DFT results

According to r²SCAN+U, Mn5O8 (space group R-3m, #166) has a net magnetic moment μ of 0.0 μB/atom.
According to DFT (PBE), LaSn (space group I41/amd, #141) has a computed band-gap energy of 0.0 eV.
According to DFT (PBE), D022 titanium trialuminide has an enthalpy of formation of -0.4 eV per atom. When it is measured, the formation enthalpy is -142.26 kJ/mol (298 K).
According to HSEsol, GeTe2 (space group I-42d) has a net magnetic moment μ of 0.0 μB/atom.
According to r2SCAN meta-GGA, BaPbTiO4 (space group P21, #4) has a net magnetic moment μ of 0.0 μB/atom.
At the r2SCAN meta-GGA level, Th2Au2In (space group P4/mbm, #127) shows a V/N of 26 Å³/atom.
At the HSE06 hybrid DFT level, CuNbI6 (space group P-1, #2) shows a computed band-gap energy of 0.7 eV.
According to DFT (PBE), Mg3OCl4 (space group Ima2, #46) has a net magnetic moment μ of 0.0 μB/atom.
According to DFT (PBE), VFeB (space group P-62m, #189) has a highest magnetic moment on any atom of 0.81 μ_B, a μ0M of 0.08 T, a magnitude of the spin polarization at the Fermi level of 16 % and an energy by which FM order is favored over the best competing order of -17 meV per magnetic atom.
At the r²SCAN+U level, LiNi2MnO4 (space group P2/c) shows a highest magnetic moment on any atom of 3.44 μ_B, a μ0M of 0.00 T and an energy by which FM order is favored over the best competing order of -15 meV per magnetic atom.
According to r2SCAN meta-GGA, LiBa2AlSi2 (space group Imm2, #44) has an enthalpy of formation of -0.4 eV per atom.
According to DD-r²SCANH with spin-orbit coupling, NaBrO3 (space group P213) has a computed band-gap energy of 8.5 eV. When it is measured, the optical gap is 4.85 eV (single crystal, fundamental absorption, indirect transitions, optical absorption).